- GaGeO3 in Cc: r2SCAN average volume per atom 12.4 Å3/atom
- Mg4MnS5 in I-4: r²SCAN+rVV10, for one domain at 0 K absolute c-axis piezoelectric strain coefficient d_33 0.0 pC/N
- Cs3MnF7 in P4/mbm: HSE06 (remark: the magnetic order is undecided) maximum local magnetic moment 2.52 μB, magnetisation μ_0M 0.15 T, energy advantage of parallel spin alignment over the best alternative arrangement 0.0 meV per magnetic atom
- Th3IrTe2 in P4/mmm: r2SCAN density 11.74 g/cm³, energy above the lowest-energy combination of other phases 346 meV per atom, atomization energy per atom 5.88 eV/atom, N(E_F) 0.90 per eV per atom